[ωB97M-V/SMD//B3LYP-D4 with no outer waters] [LaCl2(H2O)7]+ (solvent: water), capped square antiprismatic, singlet: lowest Wiberg index of any lanthanum–chlorine bond = 0.39, largest Wiberg index of any bond between lanthanum and chlorine = 0.48, WBI_min(La–OH2) = 0.23, largest La–water Wiberg bond order = 0.25